{"compound": "SnMgO2", "system": "atomically thin sheet, +3% uniaxial strain along the shortest lattice vector", "method": "HSEsol", "remark": "doubtful", "electron affinity [eV]": 1.12}
{"compound": "ordered Ta0.5Nb0.5O2", "space_group": "P2_1/c, monoclinic", "method": "DFT-PBE", "volume [Å³/atom]": 12.0}
{"compound": "zinc-blende Si0.5Sn0.5", "system": "+2% [111] uniaxial strain", "method": "GFN1-xTB (tight binding)", "remark": "without LO-TO splitting", "highest zone-center phonon [cm-1]": 357}
{"compound": "ordered Cd0.5Zn0.5Fe2O4", "space_group": "Pmmn, orthorhombic", "method": "PBE+U", "volume [Å³/atom]": 11.9}
{"compound": "PbAl2SnO6", "space_group": "Fm-3m, cubic", "method": "DFT-PBEsol", "formation energy [eV/atom]": -1.93}
{"compound": "ordered Ga0.75Al0.25Sb0.75As0.25", "space_group": "Amm2, orthorhombic", "method": "DFT-PBE", "longest distance from Sb to its first shell of neighbours [Å]": 2.711}
{"compound": "Tl2Y2S3O", "space_group": "Pm, monoclinic", "system": "with the lattice vectors of K2Y2S3O", "method": "PBE0@PBE", "calculated band gap [eV]": 2.65}
{"compound": "ordered Ge0.75Si0.25", "space_group": "R3m, rhombohedral", "method": "DFT (LDA)", "calculated band gap [eV]": 0.30}